First-principles data

Formula & System & Method & Remark & Quadrupole coupling C_Q of ²H [MHz] & Field-gradient asymmetry η \\
\hline
InGaZnO₄ (amorphous, quench rate = 270 K/ps) & H atom (neighbours Zn at 1.66 Å (which has 4 O), In at 1.93 Å (5 O); nearest O at 2.39 and 2.48 Å) at an O vacancy holding one H (charge -1; as H on metal; the missing O was bonded to 1 In, 1 Ga and 1 Zn; nearest metals Zn at 1.6 Å, In at 2.0 Å, Ga at 2.5 Å, Zn at 3.1 Å and Zn at 3.5 Å) & HSE06 on r2SCAN geometries & such values missed their lab check, which had only other elements; a learned potential made the glass; it may ionize in a larger cell; metals trap two of the electrons, and in HSE06 such forms are almost never as stable as charge +1; includes a lasting rearrangement of the glass & -0.041 & 0.62 \\